Computed values

At the a search for hops corrected in HSE06 (with a learned potential, which alone relaxed some or all structures) level, monoclinic HfZrO4 [P21/c, No. 14] shows a HSE06 diffusion barrier for interstitial copper along the most favourable path of 0.18 eV.
According to r2SCAN, a neutral O vacancy in ZnInGaO4 [R3m] has a total magnetic moment change ΔM upon vacancy formation of 0.00 μB.